Calculations on Fe on Ga's site next to Ge on Ga's site in wurtzite GaN [P63mc] (net spin 5 μB at charge +1 and 4 μB at charge 0) with DFT (r2SCAN) (remark: such barriers missed their lab check, and real ones can be far lower) yield a classical capture barrier from the configuration-coordinate curves (electron capture at charge +1) of 0.00 eV, a Marcus capture barrier (electron capture at charge +1) of 0.00 eV, a classical capture barrier from the configuration-coordinate curves (hole capture at charge 0) of 1.22 eV and a Marcus capture barrier (hole capture at charge 0) of 1.27 eV. Calculations on an In vacancy defect adjacent to an O vacancy defect in bixbyite In<sub>2</sub>O<sub>3</sub> [No. 206] (In site in a shell of 6 O, mean radius 2.19 Å, charge states 0 and -1 with net moments of 1 μB and 0 μB respectively) with HISS (remark: one charge is never the lowest (negative U); the host also self-traps holes; from an extrapolated curve; such barriers missed their lab check, and real ones can be far lower) yield a classical capture barrier from the configuration-coordinate curves (hole capture at charge -1) of 0.10 eV. With DFT (r2SCAN), we obtain for W on Hf's site next to interstitial H in HfZrO4 [Pc] (net spin 1 μB at charge 0 and 2 μB at charge -1, in a metastable form at charge 0) (remark: the host also self-traps holes; such barriers missed their lab check, and real ones can be far lower) a classical capture barrier from the configuration-coordinate curves (hole capture at charge -1) of 1.54 eV and a Marcus capture barrier (hole capture at charge -1) of 1.24 eV. Calculations on a Ti-for-Ga substitution adjacent to an O vacancy defect in monoclinic Ga<sub>2</sub>O<sub>3</sub> (6 O around the Ga site (mean 2.00 Å) and 4 Ga around the O site (mean 2.01 Å), M = 0 μ_B for charge +3, 1 μ_B for charge +2) with hybrid DFT (HSE06) (remark: one charge is never the lowest (negative U); the pair isn't bound at some charges; the host also self-traps holes; such barriers missed their lab check, and real ones can be far lower) yield a classical capture barrier from the configuration-coordinate curves (hole capture at charge +2) of 0.85 eV and a Marcus capture barrier (hole capture at charge +2) of 0.73 eV. With HISS, we obtain for Al on Hf's site next to Al on Hf's site in monoclinic HfO2 [P21/c] (net spin 2 μB at charge +2 and 1 μB at charge +1) (remark: the same atoms are lower as another defect; the host also self-traps holes; from an extrapolated curve; such barriers missed their lab check, and real ones can be far lower) a classical capture barrier from the configuration-coordinate curves (hole capture at charge +1) of 0.09 eV and a Marcus capture barrier (hole capture at charge +1) of 0.08 eV. With hybrid DFT (HSE06), we obtain for a Si interstitial in Si (net spin moment: 1 μB for charge +1, 0 μB for charge 0, metastable defect configuration for charge +1) (remark: one charge is never the lowest (negative U); one vibration describes it poorly; from an extrapolated curve; such barriers missed their lab check, and real ones can be far lower) a classical capture barrier from the configuration-coordinate curves (electron capture at charge +1) of 0.13 eV and a classical capture barrier from the configuration-coordinate curves (hole capture at charge 0) of 0.00 eV. Calculations on an As-for-O substitution in α-Al<sub>2</sub>O<sub>3</sub> [No. 167] (net spin moment: 0 μB for charge +1, 1 μB for charge 0) with hybrid DFT (HSE06) (remark: a lower electronic state was found; one vibration describes it poorly; such barriers missed their lab check, and real ones can be far lower) yield a classical capture barrier from the configuration-coordinate curves (electron capture at charge +1) of 0.62 eV and a Marcus capture barrier (electron capture at charge +1) of 0.58 eV. With HISS, we obtain for a P-for-Si substitution adjacent to a P-for-Si substitution in quartz (SiO<sub>2</sub>) [No. 154] (net spin moment: 0 μB for charge +2, 1 μB for charge +1) (remark: one charge is never the lowest (negative U); the pair isn't bound at some charges; one vibration describes it poorly; from an extrapolated curve; such barriers missed their lab check, and real ones can be far lower) a classical capture barrier from the configuration-coordinate curves (electron capture at charge +2) of 0.05 eV, a Marcus capture barrier (electron capture at charge +2) of 0.03 eV and a Marcus capture barrier (hole capture at charge +1) of 0.13 eV. Calculations on a Sc-for-Ti substitution in anatase TiO<sub>2</sub> (net spin moment: 0 μB for charge +1, 1 μB for charge 0) with DD-r2SCAN (remark: the same atoms are lower as another defect; the spin is unsure; may be a broken-symmetry spin state; the carrier's state changes on the way, so the curve is extrapolated; from an extrapolated curve; such barriers missed their lab check, and real ones can be far lower) yield a classical capture barrier from the configuration-coordinate curves (electron capture at charge +1) of 0.46 eV and a Marcus capture barrier (electron capture at charge +1) of 0.57 eV. With DD-r2SCAN, we obtain for Si on Al's site next to a vacancy of Al in wurtzite AlN [P63mc] (net spin 2 μB at charge 0 and 1 μB at charge -1) (remark: from an extrapolated curve; such barriers missed their lab check, and real ones can be far lower) a classical capture barrier from the configuration-coordinate curves (hole capture at charge -1) of 1.37 eV. With hybrid DFT (HSE06), we obtain for a C vacancy defect in 3C-SiC (net spin moment: 1 μB for charge +1, 0 μB for charge 0) (remark: such barriers missed their lab check, and real ones can be far lower) a classical capture barrier from the configuration-coordinate curves (electron capture at charge +1) of 0.02 eV, a Marcus capture barrier (electron capture at charge +1) of 0.03 eV, a classical capture barrier from the configuration-coordinate curves (hole capture at charge 0) of 0.59 eV and a Marcus capture barrier (hole capture at charge 0) of 0.50 eV.